DFT results

Ca3SiF2 [Cmcm]; PET-MAD-S 1.6 (machine-learned potential) (remark: without LO-TO splitting); highest-frequency Γ mode without LO–TO splitting: 455 cm⁻¹
BaMgAg₂In₂ [P3̄m1]; PET-MAD-S 1.6 (machine-learned potential) (remark: without LO-TO splitting); highest-frequency Γ mode without LO–TO splitting: 176 cm⁻¹